Crystal	Space group	Method	Result
barium tantalum selenide BaTaSe3	P63/mmc	r²SCAN+rVV10	interband ε2 (3 eV) 6.1; interband ε2 (5 eV) 8.1
barium tin oxide Ba4Sn3O10	Cmce	hybrid DFT (HSE06)	calculated band gap 4.66 eV
Hf8C5N3	R-3m	DFT (r2SCAN)	calculated band gap 0.00 eV
C32H36Br2N4	P-1	r²SCAN+rVV10	hole mass (at 16° from [1−10]) 2.7 m_e; hole mass (at 21° from [110]) 3.1 m_e